hybrid DFT (HSE06) predicts that Ga on Zr's site next to Nb on Zr's site in monoclinic ZrO2 in P21/c (charge -1, spin 1/2, about C1 symmetry, nucleus: Zr with 7 O at 2.06 to 2.27 Å, 3.43 Å from the atom with the most spin) (remark: hardly checked against measurements for such a metal; the isotropic part lacks core polarization) has an anisotropic component (A∥ − A_iso)/2 of the ⁹¹Zr hyperfine tensor of 0.59 MHz.